DFT results

[ωB97M-V//ωB97X-D3(BJ)] gas-phase dissociation ScCl2(OMe) → ScCl(OMe) + Cl (remark: not checked against measurements): D_0 = 5.23 eV
[CCSD(T)//ωB97X-D3(BJ)] the gas-phase dissociation TiH3(SH) → TiH2(SH) + H (remark: not checked against measurements): D_0 = 2.41 eV